DFT results

Within r2SCAN + Boltzmann transport with a constant relaxation time, Lu1 Na1 O8 Pd6 (Pm-3, cubic) (r2SCAN-relaxed structure) (remark: this method missed its lab check on Hall coefficients for a constant mean free path; it has a gap, or nearly one, in some functional, so may be no metal) is found to have an ordinary Hall effect (OHE) coefficient at 295 K (weak field, negative for electrons) of 27.3 ×10⁻¹⁰ m³/C.
SiBr<sub>4</sub>/C54-TiSi<sub>2</sub>(001), clean surface (molecular adsorption, coverage 0.64 nm⁻²) was studied in rev-vdW-DF2 (remark: partly dissociated, with a bond stretched by over 18%; the thin slab distorts; the surface is metastable, as it has a lower form; at best metastable, as a reacted form is lower in r2SCAN+rVV10), where its shortest adsorbate–surface Br–Ti distance equals 2.54 Å.
Within HSE06, V_O near the Si<sub>4</sub>O<sub>5</sub>N<sub>2</sub>/Si(001) interface (1.9 Å into the amorphous Si4O5N2 from interface 1, total charge +1, reaction: Si-H-Si → Si-Si + H on a nearby anion) (remark: one path at one site in one model; not checked against measurements) is found to have an E<sub>a</sub> (forward) of 1.89 eV, an energy of the transition state relative to the final state of 2.46 eV and a reaction energy of -0.57 eV.
Si–N bond cleavage in the silicon nitride cluster model SiF<sub>3</sub>-N(SiH<sub>3</sub>)<sub>2</sub> by two HF molecules in aqueous solution (associative reaction path, 1 M etchant as a preformed complex, 3 added explicit waters) was studied in ωB97M-V/SMD//B3LYP-D4 (remark: this method missed its lab check; ωB97M-V's Si-N barriers are far below those from measured etch rates), where its activation free energy at 25 °C (largest rise from the reactants or any earlier minimum) equals 39.4 kJ mol⁻¹ and its per-bond log10 TST rate (rate in s⁻¹) for 1 M preassociated etchant at T = 25 °C equals 5.9.
Y-doped wurtzite GaN with Y on 33.3% of cation sites ((0001) thin film under -2% biaxial strain, one quasirandom Ga<sub>32</sub>Y<sub>16</sub>N<sub>48</sub> supercell) was studied in r2SCAN+rVV10, where its average Born effective charge of Ga perpendicular to the c axis equals 2.68 e, its mean Z*<sub>∥</sub>(Ga), parallel to c equals 2.78 e, its average Born effective charge of Y perpendicular to the c axis equals 3.25 e, its mean Z*<sub>∥</sub>(Y), parallel to c equals 3.39 e, its average Born effective charge of N perpendicular to the c axis equals -2.87 e and its mean Z*<sub>∥</sub>(N), parallel to c equals -2.98 e.
Within r²SCAN, a Zn atom (neighbours O at 1.90, 1.94, 1.97 and 2.01 Å; nearest metal Ga at 2.67 Å; 2.49 Å from the defect) at interstitial H (charge +1; as a hydroxyl; nearest metals Zn at 2.3 Å, Zn at 2.5 Å, In at 2.7 Å, Ga at 2.9 Å and Ga at 3.0 Å) in a-InGaZnO (In:Ga:Zn = 2:2:1) (remark: such values missed their lab check; a learned potential made the glass; includes a lasting rearrangement of the glass) is found to have a nuclear quadrupole coupling constant C_Q of ⁶⁷Zn of -22.7 MHz and an EFG asymmetry parameter η of 0.38.
Within RPBE//r2SCAN+rVV10, the reaction SiH2Cl* → SiH* + HCl(g) (elimination from an adsorbed fragment; the group's Cl leaves with one of its own H atoms) at the two atoms of one dimer (Ge-SiH2Cl and Ge-H) on Ge(001)-(2×1) with all other surface sites capped by H (surface cell area 2.56 nm²) (remark: not checked against measurements) is found to have a barrier height with respect to the start of the path of 2.72 eV and a reverse activation barrier measured from the adsorbed final state of 0.15 eV.
Within transition-state theory with Eckart tunneling on ωB97M-V//ωB97X-D3(BJ), the gas-phase reaction Al(CH3CH(CH3)O)(CH3)2 + cyclo[OSiH2OSiH2] → Al(OSiH2OSiH2CH3)(CH3CH(CH3)O)(CH3) (second reactant: a molecular model of a siloxane ring of two Si; surface modeled: silica) (remark: not checked against measurements; overstated, as the saddle lies below the reactants) is found to have a common logarithm of the limiting high-pressure reaction probability per collision at 100 °C of -0.7, a common logarithm of the limiting high-pressure reaction probability per collision at 200 °C of -1.9, a common logarithm of the limiting high-pressure reaction probability per collision at 300 °C of -2.8 and a common logarithm of the limiting high-pressure reaction probability per collision at 400 °C of -3.4.
Within PBEsol, the Al adatom on Al-terminated D023 Al3Zr(001) (ideal cut, lowest-energy termination) (remark: not checked against measurements; this ideal face wouldn't be stable in equilibrium) is found to have an effective formation energy at 300 °C relative to the stoichiometric bulk crystal of 0.23 eV.
Within LAK, Ge1 Li1 (I4<sub>1</sub>/a, tetragonal) (r2SCAN-relaxed structure) (remark: its Fermi surface is small, so slight doping could change this greatly) is found to have a ρ₀λ product along a (constant mean free path approximation) of 313 ×10⁻¹⁶ Ω m², a ρλ along the c axis at constant λ of 378 ×10⁻¹⁶ Ω m² and a resistivity × mean free path (constant MFP, based on direction-averaged conductivity) of 332 ×10⁻¹⁶ Ω m².
the aqueous cleavage of the Si-Cl bond of SiH(SiH3)2-Cl (a cluster model of silicon after a halogen's etch) by F⁻ (3 further explicit waters, etchant at 1 mol/L, associative path) was studied in LC-ωPBE-D3(BJ)/SMD//B3LYP-D4 (remark: this method missed its lab check; no saddle was found, so a constrained structure stands in for it), where its free energy of the second transition state (Si–Cl bond breaking) relative to the isolated reactants at 25 °C equals 12.4 kJ mol⁻¹.
Within HSE06, Ag on Ga's site in beta-Ga2O3 (C2/m) (on the Ga site with 6 O neighbours at a mean 2.00 Å, net spin 0 μB at charge +2 and 1 μB at charge +1) (remark: such barriers missed their lab check, and real ones can be far lower) is found to have a Marcus barrier for electron capture in charge state +2 of 2.28 eV.